Simulation summary

[r²SCAN] an O vacancy with added F near the interface of monoclinic HfO2(001) on amorphous SiO2, 0.8 Å into the monoclinic HfO2 from interface 2 (remark: one site in one model; not checked against measurements): binding energy (positive if bound) relative to a free F atom (charge +1 before and after) = 7.39 eV, binding energy (positive if bound) relative to a free F atom (charge 0 before and after) = 6.54 eV